First-principles data

Compound, Symmetry, System, Theory, Remark, Result
"Ge(110), with one H on each top Ge atom", -, "etch step (*Ge)(*GeH)GeBr2 + HBr(g) → (*Ge)GeBr3 + *GeH2 (HBr breaking the Ge-Ge chain bond; once the site has reacted with 1 HBr), 1.36 nm² cell", r²SCAN+rVV10, not checked against measurements; other bonds change too, product energy relative to the separated reactants -0.06 eV
a-In–Ga–Zn–O with cation ratio In:Ga:Zn = 1:4:1, -, "O atom (bonded to 1 In and 2 Ga; 2.71 Å from the defect) at an O vacancy (charge +2; the missing O was bonded to 1 In and 2 Ga; nearest metals Ga at 2.6 Å, In at 2.6 Å, Ga at 2.8 Å, Ga at 3.0 Å and Ga at 3.2 Å)", r2SCAN, such values missed their lab check; a learned potential made the glass, nuclear quadrupole coupling constant C_Q of ¹⁷O 5.91 MHz; electric-field-gradient (EFG) asymmetry η 0.16
the gas-phase ligand exchange NbI5 + Al(CH3)2Cl → NbClI4 + Al(CH3)2I, -, -, PBE0-D3(BJ)//ωB97X-D3(BJ), not checked against measurements, enthalpy of reaction at 298 K 4.8 kJ mol⁻¹
Sr atom dissolved interstitially in amorphous La2O3, -, Fermi level at mid-gap, r²SCAN+rVV10 on r²SCAN geometries, not checked against measurements; a learned potential made the glass, most stable charge state 2 e
ZnO, P63mc, "wurtzite structure, in compression along [10-10], other stresses relaxed", r2SCAN, -, compressive true stress σ_true at 0.8% compressive strain 0.95 GPa; compressive true stress σ_true at 2% compressive strain 2.30 GPa; compressive true stress σ_true at 4% compressive strain 4.41 GPa; compressive true stress σ_true at 6% compressive strain 6.35 GPa; compressive true stress σ_true at 8% compressive strain 8.09 GPa; compressive true stress σ_true at 10% compressive strain 9.50 GPa
In-adatom-stabilized clean InN(0001)-(2×2) surface, -, "reaction CH4(g) → CH3* + H* (dissociative adsorption; CH3 goes to the In rest atom and H to the In adatom) at an adatom and the nearest rest atom (bare In and bare In), 1.30 nm² cell", r²SCAN+rVV10, its electronic state is in doubt; the path was followed in a higher electronic state, bond distance of the new C-In bond in the product state 2.18 angstrom; bond distance of the new H-In bond in the product state 2.04 angstrom
H interstitial in amorphous In-Mg-Zn-O (In:Mg:Zn = 3:1:2), -, "charge +1, as a hydroxyl whose O is bonded to Zn at 2.03 Å, Zn at 2.10 Å, In at 2.30 Å, with the next O 1.71 Å from H", r2SCAN, a learned potential made the glass; this method's wavenumbers just missed their lab check, harmonic vibrational frequency of the O-H stretch 3201 cm^-1; length of the O–H bond 0.991 angstrom; net Bader charge of H 0.60 e
bare Ru(0001) surface, -, "ordered monolayer of the phosphonic acid C6H6F9O3P (R-PO(OH)2 → RPO3H* + ½ H2, R = 1H,1H,2H,2H-perfluorohexyl)", optB88-vdW on rev-vdW-DF2 geometries, this kind of calculation missed its lab check, "energetically most favorable coverage on a per-molecule basis (out of 2.27, 2.65 and 3.17) 3.17 molecules/nm²"
cubic Y2O3, -, "pair made of a silicon dopant on an yttrium site and a vacant oxygen site (Si_Y–Va_O), charge +1, on the Y site with 6 O at 2.25 to 2.33 Å", r2SCAN, "such values missed their lab check, which had only other elements", initial-state Y 3d core-level shift ΔEB with respect to the perfect crystal for the atom at 5.0 Å from the defect centre 0.55 eV
Hf1 O2, "Pca21, #29", "pair made of a carbon dopant on an oxygen site and a silicon dopant on a hafnium site (C_O–Si_Hf), charge -1, spin 1/2, on the O site with 4 Hf at a mean 2.18 Å, about C1 symmetry, nucleus: Hf with 6 O at 2.04 to 2.25 Å and 1 C at 2.32 Å, 2.32 Å from the atom with the most spin", HSE06, this charge is never the stable one; the electron may be partly the host's own; the isotropic part lacks core polarization, ¹⁷⁷Hf A-tensor eigenvalue of smallest magnitude 31.2 MHz; ¹⁷⁷Hf A-tensor eigenvalue of intermediate magnitude 33.9 MHz; hafnium-177 hyperfine interaction tensor eigenvalue farthest from zero 49.5 MHz
silicon on the hafnium site near the interface of a-HfO2 on a-InGaZn4O7, -, "2.5 Å into the amorphous HfO2 from interface 1, at a site bonded to 7 O", HISS, one site in one model; includes a wider rearrangement of the stack; involves a charge at which the stack's own anions bond to each other; not converged with the cell's size; the same calculation in HSE06 missed its lab check, U_eff (q = +1) -0.55 eV
aqueous reaction of water with the GaAs model cluster Ga(OH)2(H2O)-AsH2 that breaks the Ga–As bond, -, "1 further explicit water, in pure water, hydrolysis", ωB97M-V/SMD//B3LYP-D4, this method missed its lab check; includes the metal's uptake of water; the metal may hold too few waters, "Gibbs energy of the second transition state relative to the separated reactants, Ga–O forms and Ga–As breaks, 25 °C 45.9 kJ mol⁻¹"
4H-SiC, "P63mc, #186", "pair made of a boron dopant on a carbon site and a vanadium dopant on a silicon site, in its lowest form at each charge", HSE06, not checked against measurements, "minimum eigenvalue of the elastic dipole tensor P(q = -1), electron chemical potential at the VBM (positive for a defect that expands the host) 7.8 eV; intermediate principal double-force moment of the defect (elastic dipole, positive = expansive), charge -1, Fermi level at the top of the valence band 13.2 eV; elastic dipole tensor, max. principal value (q = -1, EF at VBM, > 0 for expansion) 15.2 eV"
Si-I, -, "pair made of substitutional platinum and interstitial fluorine (Pt_Si–F_i), net spin 0 μB at charge +1 and 1 μB at charge 0, in a metastable form at charge +1", DD-r²SCAN, such values missed their lab check, PL band width W(0 K) for electron capture by the +1 state 0.11 eV; full width at half maximum of the emission band at 0 K for hole capture at charge 0 0.11 eV
TS of the protolysis Rh(CH2CHCH2)(CO)2(g) + HBr(g) → RhBr(CO)2(g) + CH3CHCH2(g), -, singlet path, ωB97X-D3(BJ), -, r(H–C) for the bond being formed 1.55 angstrom; Mayer bond order (MBO) of the H–C bond being formed 0.27
wurtzite GaN, P63mc, "As on N's site next to Mn on Ga's site, charge 0, spin 2, about C3v symmetry, nucleus: Ga with 4 N at 1.92 to 1.99 Å, 2.8 Å from the atom with the most spin, mean of 3 alike", DD-PBE0 on HSE06 geometries, -, ⁶⁹Ga quadrupole coupling constant 10.8 MHz; N↑ − N↓ in the atom's Voronoi cell 0.004 electrons
(101)-oriented alpha-cristobalite SiO2 with 4.9 Q3 Si-OH surface sites per nm², -, "band of the bend of OH bonded to Si (mixed with the Si-O stretch of OH bonded to Si; the lower in wavenumber of 2 such; one mode per cell) at the reacting site after the step O-HfCl3* + H2O2 → O-HfCl2(OOH)* + HCl (earlier: HfCl4 binds at O-H and loses Cl as HCl), 1.6 nm² cell", rev-vdW-DF2, such values missed their lab check in r2SCAN+rVV10; the product may have lower forms, harmonic frequency 856 cm^-1
amorphous In-Ga oxide (In:Ga = 1:5), -, "O atom (neighbours Ga at 1.84 Å (which has 4 O), Ga at 1.85 Å (4 O), In at 2.19 Å (6 O)), defect-free, quenched sample 8, 1 eV broadening, energy scale calibrated to ZnO's measured peak", r²SCAN with half a core hole, not checked against measurements; a learned potential made the glass, O K-edge absorption cross section at the 1st of 2 peaks 1.11 Mb; absolute height of the 2nd of 2 peaks in the oxygen K-edge absorption spectrum 1.07 Mb
"polar orthorhombic Hf0.5Zr0.5O2 (S.G. 29, Pca21), 1.56% O site vacancies, uncompensated", -, "clamped to the polar phase's (111) plane at 0% biaxial strain, in its own lowest orientation, one quasi-random Hf16Zr16O63 cell", HSE06 on r²SCAN+rVV10 geometries, not checked against measurements, theoretical E_gap (counting any defect levels) 2.42 eV
splitting of SiH3CH3* into CH3* and SiH3* on the silicon-terminated (10-12) face of NbSi2 already carrying 6.5 adsorbed bromine atoms per square nanometer, -, 1.53 nm² cell, harmonic transition-state theory on RPBE//rev-vdW-DF2, "the surface itself rearranges; an adsorbed state may be short-lived; the layer rearranges into a higher form than its reference, and a lower one may exist; the reactant is unbound in this method, so this means little", lg(k_fwd/s⁻¹) at 200 °C -14.4; lg(k_fwd/s⁻¹) at 300 °C -10.1; lg(k_fwd/s⁻¹) at 400 °C -7.1
reaction Mo(CH2CHCH2)Cp(CO)2* → Mo(CH2CHCH)Cp(CO)2* + H* on Mo(110) precovered with 11.4 O per nm², -, 1.75 nm² cell, rev-vdW-DF2, "this method missed its lab check on clean surfaces' barriers; the layer rearranges into a higher form than its reference, and a lower one may exist; the layer has a lower arrangement that the search missed", "forward barrier Ea,fwd, referenced to the adsorbed reactant 0.42 eV"
clean Ni(111) surface, -, "Cl atom (in ClMoO2; bonded to Mo) of the adsorbed product of the step MoO2Cl2 → MoO2Cl* + Cl*, coverage 1.20 per nm²", RPBE ΔSCF on r²SCAN+rVV10 geometries, "its lab check passed, but had no case like this; the product may have lower forms", "Cl 2p3/2 core-level binding energy (CLBE, Fermi-level reference, aligned to one measured peak) 198.46 eV"
Al3 Ir1, "P63/mmc, #194", "free-standing [2-1-10] nanowire (d = 0.85 nm), 16 atoms per repeat, as Al12Ir4, 300 K, current along the wire, by projection on atomic spheres", r2SCAN, partly reconstructed from the ideal cut, ballistic conductance fraction at undercoordinated sites 97.0 %
hexagonal La2O3, -, "pair made of a hafnium dopant on a lanthanum site and an yttrium dopant on a lanthanum site (Hf_La–Y_La), charge 0, spin 1/2, about C1 symmetry, nucleus: La with 7 O at 2.37 to 3.14 Å, with the most spin", r²SCAN on HSE06 geometries, the isotropic part lacks core polarization, A_iso(¹³⁹La) 65.9 MHz; axial component T of the ¹³⁹La A-tensor (A∥ = a_iso + 2T) 7.21 MHz